C24H12Cl4O8S8 [C2/m] was studied in r²SCAN + spin-orbit coupling, where its valence spin splitting equals 0.00 meV, its valence spin splitting coefficient α equals 0.00 eV Å, its conduction spin splitting equals 0.00 meV and its conduction spin splitting coefficient α equals 0.00 eV Å.
C19H15F3N2 [P-1] was studied in r²SCAN + spin-orbit coupling, where its valence spin splitting equals 0.00 meV, its valence spin splitting coefficient α equals 0.00 eV Å, its conduction spin splitting equals 0.00 meV and its conduction spin splitting coefficient α equals 0.00 eV Å.
Within r²SCAN + spin-orbit coupling, BiZnBa2Sb [Cmc21] is found to have a valence spin splitting of 39 meV, a valence spin splitting coefficient α of 1.4 eV Å, a conduction spin splitting of 31 meV and a conduction spin splitting coefficient α of 1.3 eV Å.
Within r²SCAN + spin-orbit coupling, NaScSiS4 [P21/m] is found to have a valence spin splitting of 0.00 meV, a valence spin splitting coefficient α of 0.00 eV Å, a conduction spin splitting of 0.00 meV and a conduction spin splitting coefficient α of 0.00 eV Å.
MgZnPtO4 [Imma] was studied in r²SCAN + spin-orbit coupling, where its valence spin splitting equals 0.00 meV, its valence spin splitting coefficient α equals 0.00 eV Å, its conduction spin splitting equals 0.00 meV and its conduction spin splitting coefficient α equals 0.00 eV Å.
ScCaRbBr6 [P-31c] was studied in r²SCAN + spin-orbit coupling, where its valence spin splitting equals 0.00 meV, its valence spin splitting coefficient α equals 0.00 eV Å, its conduction spin splitting equals 0.00 meV and its conduction spin splitting coefficient α equals 0.00 eV Å.
Within r²SCAN + spin-orbit coupling, BiRuSb [P21/c] is found to have a valence spin splitting of 0.00 meV, a valence spin splitting coefficient α of 0.00 eV Å, a conduction spin splitting of 0.00 meV and a conduction spin splitting coefficient α of 0.00 eV Å.
Within r²SCAN + spin-orbit coupling, Tl3NpO6 [Fm-3m] is found to have a valence spin splitting of 0.00 meV, a valence spin splitting coefficient α of 0.00 eV Å, a conduction spin splitting of 0.00 meV and a conduction spin splitting coefficient α of 0.00 eV Å.
Within r²SCAN + spin-orbit coupling, Sn2NaK3O6 [C2/m] is found to have a valence spin splitting of 0.00 meV, a valence spin splitting coefficient α of 0.00 eV Å, a conduction spin splitting of 0.00 meV and a conduction spin splitting coefficient α of 0.00 eV Å.
Zn(NH3)2Se4 [P21] was studied in r²SCAN + spin-orbit coupling, where its valence spin splitting equals 26 meV, its conduction spin splitting equals 29 meV and its conduction spin splitting coefficient α equals 0.14 eV Å.
Within r²SCAN + spin-orbit coupling, C28H26N2O4Ti [C2] is found to have a valence spin splitting of 0.00 meV and a conduction spin splitting of 0.00 meV.
Within r²SCAN + spin-orbit coupling, C18H13BrS [P-1] is found to have a valence spin splitting of 0.00 meV, a valence spin splitting coefficient α of 0.00 eV Å, a conduction spin splitting of 0.00 meV and a conduction spin splitting coefficient α of 0.00 eV Å.
Within r²SCAN + spin-orbit coupling, CsPO2Cl2 [Pnma] is found to have a valence spin splitting of 0.00 meV, a valence spin splitting coefficient α of 0.00 eV Å, a conduction spin splitting of 0.00 meV and a conduction spin splitting coefficient α of 0.00 eV Å.
Within r²SCAN + spin-orbit coupling, NaHF2 [I4/mcm] is found to have a valence spin splitting of 0.00 meV, a valence spin splitting coefficient α of 0.00 eV Å, a conduction spin splitting of 0.00 meV and a conduction spin splitting coefficient α of 0.00 eV Å.
Within r²SCAN + spin-orbit coupling, IrSF [R3m] is found to have a valence spin splitting of 200 meV, a valence spin splitting coefficient α of 0.53 eV Å and a conduction spin splitting of 450 meV.
hardystonite (ZnCa2Si2O7) was studied in r²SCAN + spin-orbit coupling, where its valence spin splitting equals 0.00 meV and its conduction spin splitting equals 0.00 meV.